Simulation summary

When tetragonal La2VZnN [P4/mmm] is calculated with r²SCAN, the formation enthalpy is -0.76 eV per atom.
When the 119Sn Mössbauer effect in monoclinic Ba3Ga8Sn3 [C2/m] is calculated with r²SCAN, the site-averaged isomer shift δIS (CaSnO3 or SnO2 reference) is 2.24 mm/s.
When tetragonal K2TlCuCl6 [I4/m] is calculated with r2SCAN+rVV10, the saturation magnetization is 0.004 T and the spin polarisation P(EF) is -57 %.
We ran r²SCAN on MnFe6Al5 [Cmmm] and found that its second-order elastic constant C11 is 236 GPa, its second-order elastic constant C12 is -51.2 GPa, its second-order elastic constant C13 is 93.3 GPa, its second-order elastic constant C22 is 233 GPa, its second-order elastic constant C23 is 115 GPa and its second-order elastic constant C33 is 196 GPa.